Computed values

At the GGA-PBEsol level, Li₂Pb₂Se₃ in C2/m, monoclinic (remark: without LO-TO splitting) shows a highest optical phonon frequency at Γ of 369 cm-1.
According to GGA-PBEsol, MgTiSiO₅ in Cc, monoclinic has a calculated bandgap of 3.02 eV.
At the MS-PBEl level, Ti₂Ir₃Al in P4/mmm, tetragonal shows an atomic volume of 14.4 Å³ per atom.
At the r²SCAN level, Ta₃Mo₅ in Cmmm, orthorhombic shows an a-axis lattice constant of 6.403 angstrom, a unit cell dimension b of 9.057 angstrom, a lattice parameter c of 4.521 angstrom, a density ρ of 12.95 g/cm³ and an average nearest-neighbor distance of 2.766 angstrom.